hybrid DFT (HSE06) predicts that Ru on Ga's site in wurtzite GaN in P63mc (charge 0, spin 1/2, about Cs symmetry) has a total gallium spin population of 0.07 electrons, a total nitrogen spin population of 0.23 electrons and a total ruthenium spin population of 0.70 electrons.